First-principles data

| Formula | System | Theory | Mo–Cl distance in the transition state, breaking bond [Å] | d(Cl–Si) at the transition state for the incipient bond [Å] | Imaginary frequency of the transition state (magnitude, rigid slab) [cm⁻¹] | net QTAIM charge on the adsorbate in the transition state [e] | ZPE difference between transition state and initial state [eV] |
|---|---|---|---|---|---|---|---|
| the reaction MoO2Cl2* + SiI3* → MoO2Cl* + SiClI3* on Mo/Si-terminated tetragonal MoSi2(110) | - | rev-vdW-DF2 | 3.45 | 2.59 | 35 | -2.13 | -0.02 |
| surface reaction MoCl4(ads) + Si(ads) → MoCl3(ads) + SiCl(ads) on Mo(321) bearing 5.4 preadsorbed Si per nm² | periodic surface cell of 1.11 square nanometres | rev-vdW-DF2 | 2.99 | 2.23 | 78 | -1.18 | 0.00 |